According to GGA-PBEsol, substitutional boron on the germanium site in GeSi2C2Sn (P3m1, No. 156) (1 out of 4) has a substitutional energy of -1.16 eV.

At the DFT-LDA level, the lithium thiogallate(11-20) surface (P3m1, No. 156) (15.2 Å slab) shows a valence band maximum below the vacuum level of 5.84 eV.

At the GGA-PBEsol level, substitutional carbon on the nitrogen site in germanium nitride (I-43d, No. 220) (1 out of 16) shows a net spin magnetisation per cell of 1 μ_B and a maximum local spin moment of 0.406 μ_B.

At the GGA-PBE level, the CaGaAl2As(11-20) surface (P3m1, No. 156) (4.2 Å slab) shows an EA of 3.55 eV.